infinite-layer SrCuO2 [P4/mmm], N substituting for O, 1 in 16
functional: SevenNet-0 (machine-learned potential)
ΔE_sub: 3.94 eV

AuSr2N(11-20) surface [R3m, rhombohedral], 7.6 Å film
functional: PBEsol
remark: doubtful: the gap is so narrow that the bands may be crossed or inverted
calculated electronic band gap: 0.10 eV

chalcopyrite TlCuS2 [I-42d, tetragonal], neutral thallium on the sulfur site (Tl_{S}), 32-atom cell, from the pure elements
functional: r2SCAN
E_form: 0.93 eV

AgPd2Y4(10-11) surface [R-3m, rhombohedral], 8.4 Å film
functional: PBEsol
γ_surf: 1.01 J/m²

ZrSe2Cl2 [C2/m]
functional: PET-OMAD-S+D3(BJ) (machine-learned potential)
K_0: 33 GPa

CuZnCr4S8 [I-4m2]
functional: r2SCAN
DOS near E_F (about ±0.4 eV): 0.290 states/eV per atom
spin polarization P close to the Fermi level: 81.14 %
largest single-site spin moment (m_max): 2.948 μB

MnCrV3(001) surface [Cmcm, orthorhombic], 8.1 Å film
functional: r2SCAN
DOS near E_F (about ±0.2 eV): 0.834 states/eV per atom

Ga4Fe4Y3(001) surface [I-43m, cubic], 10.9 Å film
functional: PBEsol
remark: doubtful
DOS near E_F (about ±0.2 eV): 0.920 states/eV per atom
spin polarization P close to the Fermi level: -0.26 %
largest single-site spin moment (m_max): 1.816 μB